Crystal  Symmetry  Case  Method  Remark  Weakest principal silicon-29 hyperfine coupling [MHz]  Middle principal silicon-29 HFC value by magnitude [MHz]  Silicon-29 hyperfine interaction along the principal axis of strongest coupling [MHz]
diamond cubic Si  Fd-3m  Mg on Si's site, charge 0, spin 1, about C3v symmetry, nucleus: Si with 4 Si at 2.32 to 2.36 Å, 2.32 Å from the atom with the most spin, mean of 3 alike  HSE06 hybrid DFT  the isotropic part lacks core polarization  1.81  3.84  4.77
alpha-quartz SiO2  P3221  C on Si's site, charge +1, spin 1/2, about C1 symmetry, nucleus: Si with 4 O at 1.61 to 1.62 Å, 3.49 Å from the atom with the most spin  HSE06 hybrid DFT  the isotropic part lacks core polarization  0.84  2.16  2.27
4H-SiC  P63mc  O on C's site next to a vacancy of Si, 4H polytype, charge 0, spin 1, on the hexagonal site of C and the quasi-cubic site of Si, about Cs symmetry, nucleus: Si with 4 C at 1.84 to 1.90 Å, 1.84 Å from the atom with the most spin, mean of 2 alike  HSE06 hybrid DFT  the isotropic part lacks core polarization  10.4  12.4  13.1
β-Si3N4  -  silicon antisite on the nitrogen site neighboring the nitrogen vacancy, charge -3, spin 1/2, on the N site with 3 Si at a mean 1.74 Å and the N site with 3 Si at a mean 1.74 Å, about C1 symmetry, nucleus: Si with 3 N at 1.85 to 1.90 Å and 1 Si at 2.34 Å, with the most spin  HSE06 hybrid DFT  the isotropic part lacks core polarization  -312  -321  -369